bare TiN(100), surface Ti atom (bonded to H and 5 N; 0.1 Å above the adsorbate-free surface's top heavy atom; one of 2 alike) beside the adsorbed product of the step H2 → H* + H* (H2 dissociates at a bond to H), coverage 0.86 per nm²
functional: r²SCAN on r²SCAN+rVV10 geometries
remark: the product may have lower forms
Ti Bader charge (ground state): 1.89 e
q_Bader(Ti) with the core hole (hole charge included): 1.50 e

O2 Ti1 (I4_1/amd, tetragonal), anatase structure
functional: r²SCAN
net Bader charge of Ti on the site with 6 O nearest neighbors: 2.36 e
net Bader charge of O on the site with 3 Ti nearest neighbors: -1.18 e